formula	space group	theory	O 2p PDOS per atom integrated over occupied states	centroid of the occupied O 2p PDOS (E_VBM = 0) [eV]
B2NbO6Rb	Pmn21, #31	r2SCAN	4.9	-2.56